gaseous ZrCl3(SMe), name: trichloro(methanethiolato)zirconium
functional: ωB97M-V//ωB97X-D3(BJ)
S 3p share of the orbital emptied by vertical ionization: 78 %
Zr 4d share of the orbital emptied by vertical ionization: 8 %
Cl 3p share of the orbital emptied by vertical ionization: 6 %
H 1s share of the orbital emptied by vertical ionization: 5 %
root-mean-square radius of the orbital emptied by vertical ionization: 1.7 Å

surface reaction C5H5* → cyclo[CCHCHCHCH]* + H* on TaSi2(10-12) (Si termination)
functional: optB88-vdW//rev-vdW-DF2
remark: not checked against measurements
reaction energy (each species adsorbed separately): -0.26 eV

the reaction Rh(acac)3(g) + 9 (CH3)2NNH2(g) → Rh(s) + 9 CH3NCH2(g) + 9 HCN(g) + 6 CO(g) + 39/2 H2(g), acac: acetylacetonate
functional: r2SCAN+rVV10//rev-vdW-DF2
remark: this method missed its lab check, putting depositions too far uphill
electronic reaction energy: 29.71 eV
reaction free energy with each gas at 1 bar (200 °C): 0.67 eV
reaction free energy with each gas at 1 bar (300 °C): -4.17 eV
reaction free energy with each gas at 1 bar (400 °C): -9.06 eV

gas-phase oxidative addition Rh(C2H4)Cp + SiH4 → RhH(C2H4)(SiH3)Cp
functional: CCSD(T)//ωB97X-D3(BJ)
remark: the same calculation in ωB97M-V missed its lab check on transition metals' reaction enthalpies
reaction enthalpy at 298 K: -173.6 kJ/mol

isolated system of one neutral cadmium atom and one neutral tantalum atom, lowest electronic state found, spin-unrestricted
functional: scalar-relativistic r2SCAN
expectation value of S² (1.5 Å apart): 8.76
expectation value of S² (1.6 Å apart): 8.76
expectation value of S² (1.8 Å apart): 8.76
expectation value of S² (2 Å apart): 8.76
expectation value of S² (2.2 Å apart): 8.76
expectation value of S² (2.4 Å apart): 8.76

Ge in Fd-3m, interstitial Pt at the intrinsic stacking fault on (111), charge 0
functional: PBEsol on rescaled r2SCAN geometries (VASP)
remark: not checked against measurements
segregation energy (on the lowest site in the fault, negative if bound): -0.315 eV

aqueous conversion of [Sn(OH)(H2O)3]⁺ (distorted seesaw, singlet) to [Sn(OH)(H2O)4]⁺ (square pyramidal, singlet), balanced by liquid water
functional: ωB97M-V/SMD//B3LYP-D4 with no outer waters
remark: not checked against measurements
standard Gibbs energy change at 25 °C: 10.8 kJ/mol

amorphous Si3N4 with 4.3 NH2 and 4.3 NH per nm², HfCl4 adsorbed on a full inhibitor layer of hexafluoroacetylacetone (enol) (bound by Hhfac + NH2* → C5HO2F6* + NH3; 1.7 per nm²), 1.16 nm² cell
functional: r2SCAN+rVV10
remark: one patch of a glass that a learned potential made; the slab has a lower form
shortest distance from the molecule's Cl to the surface's H: 2.31 Å
shortest distance from the molecule's Hf to the surface's N: 2.58 Å
shortest distance from the molecule's Hf to an inhibitor's O: 2.24 Å
height of the precursor's Hf above the undisturbed layer's top heavy atom: -1.6 Å
net Bader charge of the adsorbed molecule: -0.04 e

ZrBr3 adsorbed on Si-terminated ZrSi2(021) (axes c < a < b)
functional: detailed balance with unit sticking on r2SCAN+rVV10//rev-vdW-DF2
remark: the same calculation in rev-vdW-DF2 missed its lab check on binding energies
log10 of the desorption rate constant in s⁻¹ (200 °C): -19.1
log10 of the desorption rate constant in s⁻¹ (300 °C): -12.7
log10 of the desorption rate constant in s⁻¹ (400 °C): -8.2

HBr adsorbed on Si-terminated NbSi2(10-12)
functional: detailed balance with unit sticking on r2SCAN+rVV10//rev-vdW-DF2
remark: the same calculation in rev-vdW-DF2 missed its lab check on binding energies
log10 of the desorption rate constant in s⁻¹ (200 °C): 11.8
log10 of the desorption rate constant in s⁻¹ (300 °C): 12.2
log10 of the desorption rate constant in s⁻¹ (400 °C): 12.4

Ru_3 on single-layer WS2, unreacted with the surface
functional: DFT (PBEsol)
remark: the same calculation in r2SCAN+rVV10 missed its lab check
energy of the heaped or upright form less the flat-lying form: 0.78 eV

monoclinic HfO2(-111) hydroxylated to 2.3 bridged and 2.3 terminal OH groups/nm², surface O atom (bonded to Hf, and to Hf of the adsorbate; 0.1 Å above the adsorbate-free surface's top heavy atom) beside the adsorbed product of the step O-H* + O-Hf(MeCp)2(OMe)* → (O)2Hf(MeCp)2* + MeOH (earlier: Hf(MeCp)2Me(OMe) binds at O-H and loses Me as CH4), coverage 0.76 per nm²
functional: r2SCAN+rVV10
remark: the product may have lower forms
bond length O-Hf: 2.01 Å
bond length O-Hf (to the adsorbate): 1.93 Å

amorphous InGaZnO4 with a low mass density of 5.24 g cm⁻³, O atom (bonded to 2 In and 1 Ga; 3.00 Å from the defect) at an O vacancy (charge +2; the missing O was bonded to 1 In and 2 Ga; nearest metals Ga at 1.9 Å, Ga at 2.2 Å, In at 2.7 Å, Ga at 3.2 Å and Zn at 3.5 Å)
functional: LAK on r2SCAN geometries
remark: such values missed their lab check; a learned potential made the glass
quadrupole coupling C_Q of ¹⁷O: 5.09 MHz

amorphous SiOCN (hydrogen content 11 at.%, cell composition Si40O40N18C10H14), one Kr atom, at one cell's lowest site, centred 2.87 Å from the nearest atom of the undisturbed glass, closest contact Kr to H 2.88 Å
functional: r2SCAN on r2SCAN+rVV10 geometries
remark: not checked against measurements; the glass is a bond-switching model
solution energy (from the free gas, negative if bound): -0.09 eV

3-atom Ta cluster on α-cristobalite SiO2(101) with 4.9 F per 100 Å²
functional: r2SCAN+rVV10
remark: this method missed its lab check; reactions weren't searched for, so a lower one may exist
energy of a form that breaks surface bonds, relative to the lowest intact form: -2.02 eV

the gas-phase dissociative electron attachment e⁻ + GaHMe → GaH + CH3⁻
functional: ωB97M-V//ωB97X-D3(BJ)
remark: not checked against measurements
thermochemical threshold energy at 0 K: 1.38 eV

elemental silicon in Fd-3m, #227, ordered alloy formed by replacing 1 out of every 8 Si atoms with Ge, neutral Si7Ge cell of symmetry P-43m, in shear on (111) along [11-2], other stresses relaxed
functional: RPBE
remark: not checked against measurements; earlier instabilities weren't tested
ideal shear strength (first peak of the true stress): 7.44 GPa
engineering shear strain at the peak stress: 31.5 %
change in the ideal shear strength from the pure host's: -4.6 %

tungsten silicide in I4/mmm, #139, In_Si at the (110) stacking fault, with a shift of 1/4[1-11]
functional: RPBE on r2SCAN geometries
remark: not checked against measurements
segregation energy (on the site nearest the fault plane, negative if bound): -0.072 eV

SiH3⁺ + Ge + 2e⁻ fragmentation channel of gas-phase Ge(SiH3) under electron ionization
functional: B2GP-PLYP-D3(BJ)//ωB97X-D3(BJ)
remark: not checked against measurements; an atom's spin-orbit lowering may be too small
thermochemical threshold energy at 0 K: 10.36 eV

polar Pca2₁ phase of Hf0.5Zr0.5O2 with 3.12 cat.% Zn and compensating vacancies on 1.56% of O sites, (001) film at -2% biaxial strain, one quasi-random Zr16Hf15ZnO63 cell
functional: DFT (LDA)
remark: not checked against measurements
mean static permittivity (at fixed strain): 22.5
static permittivity normal to the film (at fixed strain): 25.5
mean optical permittivity: 5.31
static permittivity along the long axis a (at fixed strain): 19.1
static permittivity along b (at fixed strain): 23.0
static permittivity along the polar axis c (at fixed strain): 25.5

Si dangling bond (backed by three O) near the interface of SiO2 on Si(001) under 1.5% biaxial tension, 3.6 Å into the amorphous SiO2 from interface 2
functional: hybrid DFT (HSE06)
remark: one site in one model
net spin moment (charge state -1): 0.00 μB
length of the Si atom's shortest bond, to O (charge state -1): 1.733 Å
intrinsic atomic orbital (IAO) charge of the Si atom (charge state -1): 0.84 e

subsurface interstitial B under the ferromagnetic Co(0001) surface, 2.1 B atoms/nm², most stable site 2.15 to 4.3 Å deep
functional: RPBE on rescaled rev-vdW-DF2 geometries
remark: the same calculation in rev-vdW-DF2 missed its lab check on pure metals
absorption energy (B taken from gaseous BH3 minus 3/2 H2, negative if exothermic): -0.16 eV
energy relative to B on the surface: -0.06 eV

fcc iridium, Li_{Ir} center
functional: DFT (PBEsol)
remark: this method missed its lab check
isotropic principal value of the elastic dipole (positive if it expands the crystal): -6.3 eV

RuF⁻ + CO channel of dissociative attachment to RuF(CO) in the gas phase
functional: r2SCAN-D4//ωB97X-D3(BJ)
remark: not checked against measurements
thermochemical threshold energy at 0 K: 1.01 eV

gas-phase reaction MoO2Cl2(NH3) → MoO2Cl2 + NH3
functional: a collision-limit estimate on PBE0-D3(BJ)
remark: not checked against measurements
log10 of an upper bound on the high-pressure rate constant in s⁻¹ (200 °C): 10.1
log10 of an upper bound on the high-pressure rate constant in s⁻¹ (300 °C): 11.3
log10 of an upper bound on the high-pressure rate constant in s⁻¹ (400 °C): 12.2

gaseous ICl2, name: iodine dichloride
functional: ωB97M-V//ωB97X-D3(BJ)
I 5p share of the extra electron's orbital in the relaxed anion: 65 %
Cl 3p share of the extra electron's orbital in the relaxed anion: 34 %
root-mean-square radius of the extra electron's orbital in the relaxed anion: 2.0 Å

amorphous indium gallium zinc oxide with an atomic ratio of In:Ga:Zn = 1:1:2, hydroxyl's O at interstitial H (charge +1)
functional: LAK with a full core hole on r2SCAN geometries
remark: such values missed their lab check; a learned potential made the glass; some sites include a lasting rearrangement of the glass
centroid of the O K-edge absorption (over 528 to 548 eV, with 1 eV broadening, calibrated to ZnO's measured peak, mean over the 4 sites where it's bonded to 2 In and 1 Zn): 539.09 eV
centroid of the O K-edge absorption (over 528 to 548 eV, with 1 eV broadening, calibrated to ZnO's measured peak, mean over the 3 sites where it's bonded to 1 In and 2 Zn): 539.24 eV
shift of the onset of the O K-edge absorption (relative to the same atom without the defect, mean over 16 sites): 1.92 eV
shift of the onset of the O K-edge absorption (relative to the same atom without the defect, lowest of 16 sites): 1.42 eV
shift of the onset of the O K-edge absorption (relative to the same atom without the defect, highest of 16 sites): 2.30 eV
scatter (1σ) of the shift of the onset of the O K-edge absorption (over 16 sites): 0.30 eV

Si–Cl bond scission in SiCl3-Cl by F⁻(aq), 3 further explicit waters, etchant at 1 mol/L, associative path
functional: ωB97M-V/SMD//B3LYP-D4
remark: this method missed its lab check; rough, as its top isn't a saddle
gas-phase electronic part of the Gibbs energy barrier at 25 °C: -20.3 kJ/mol
continuum solvation part of the Gibbs energy barrier at 25 °C: 5.1 kJ/mol
zero-point part of the Gibbs energy barrier at 25 °C: 4.5 kJ/mol
thermal enthalpy part of the Gibbs energy barrier at 25 °C: 3.9 kJ/mol
entropic (-TΔS) part of the Gibbs energy barrier at 25 °C: 46.3 kJ/mol

Σ9 (114)[1-10] symmetric tilt grain boundary in rock-salt HfN
functional: r2SCAN + Landauer transport
remark: this method missed its lab check on pure metals' clean boundaries; may not be converged
specific resistance: 2.42 fΩ m²
mean electron reflection probability: 72.9 %
Landauer conductance per area: 0.3011 ×10¹⁵ S/m²

gas-phase reaction HfF2Cl2⁻ → HfF2Cl + Cl⁻
functional: ωB97M-V//ωB97X-D3(BJ)
remark: not checked against measurements
dissociation energy at 0 K: 2.53 eV

a shorted capacitor of polar (Pca21) Hf0.5Zr0.5O2 (001) between Pt(111) electrodes, 8 cation planes thick, ordered alloy, fcc Pt strained to fit the film, abrupt single-domain model, polarization counted from cubic fluorite
functional: RPBE on r2SCAN+rVV10 geometries
remark: the same calculation in HSE06 missed its lab check; the electrode is strained by up to 5.7%; an electrode reconstructed
electron barrier (interface that the polarization points away from): 2.51 eV
electron barrier (interface that the polarization points toward): 2.64 eV
hole barrier (interface that the polarization points away from): 1.63 eV
hole barrier (interface that the polarization points toward): 1.50 eV

B3 C2 Nb4 in Cmcm, #63, r2SCAN structure, axes c < a < b
functional: LAK + Boltzmann transport with a constant relaxation time
remark: the same calculation in r2SCAN missed its lab check on Hall coefficients for a constant mean free path; so anisotropic that a polycrystal's value can lie far from the mean
ordinary weak-field Hall coefficient at 295 K (negative if electron-like) (field along a): -2.76 ×10⁻¹⁰ m³/C
ordinary weak-field Hall coefficient at 295 K (negative if electron-like) (field along b): -5.97 ×10⁻¹⁰ m³/C
ordinary weak-field Hall coefficient at 295 K (negative if electron-like) (field along c): -2.52 ×10⁻¹⁰ m³/C
ordinary weak-field Hall coefficient at 295 K (negative if electron-like) (averaged over directions): -3.75 ×10⁻¹⁰ m³/C